{"formula": "cubic Ga₆Mo", "sg": "No. 225", "xc": "DFT-HSE06", "formation energy [eV/atom]": 0.10}
{"formula": "monoclinic Cu₂GeSTe₃Zn", "sg": "No. 8", "xc": "MACE-MPA-0 (machine-learned potential)", "formation energy [eV/atom]": -0.26}
{"formula": "Zn2InSb2", "sg": "I4/mmm", "xc": "rMS-RPBEl", "remark": "doubtful: it includes the strain energy of another functional's geometry", "formation energy [eV/atom]": 0.06}
{"formula": "tetragonal CdCu₂S₄", "sg": "No. 88", "xc": "DFT-PBEsol", "formation energy [eV/atom]": -0.16}
{"formula": "Zr4NiPt3Ge4", "sg": "Pm", "xc": "DFT (LDA)", "remark": "doubtful: it includes the strain energy of another functional's geometry", "formation energy [eV/atom]": -1.01}
{"formula": "Mg5Sn3", "sg": "P4/mmm", "xc": "MS2", "remark": "doubtful: it includes the strain energy of another functional's geometry", "formation energy [eV/atom]": -0.12}
{"formula": "Zn6NPBi2", "sg": "Fm-3m", "xc": "DFT-HSE06", "remark": "doubtful: it includes the strain energy of another functional's geometry", "formation energy [eV/atom]": 0.24}
{"formula": "rhombohedral N₇Ti₅VZr", "sg": "No. 160", "xc": "DFT-PBEsol", "formation energy [eV/atom]": -1.79}